amorphous oxide of Ga and Zn in the atomic ratio 1:5, O atom (of a hydroxyl; neighbours Zn at 2.00 Å (which has 4 O), Zn at 2.11 Å (4 O), Zn at 2.14 Å (4 O); H at 0.972 Å; 0.97 Å from the defect) at interstitial H (charge +1; as a hydroxyl; nearest metals Zn at 2.4 Å, Zn at 2.5 Å, Zn at 2.5 Å, Zn at 2.6 Å and Zn at 2.6 Å) by r²SCAN (remark: not checked against measurements; a learned potential made the glass; without the cell's charged background, about 0.2 eV higher per unit of positive charge; with the core hole its sign may differ) => initial-state O 1s binding energy relative to the average for oxygen in the defect-free film 0.85 eV, O 1s binding energy shift without final-state effects, relative to the same atom in the absence of the defect 1.09 eV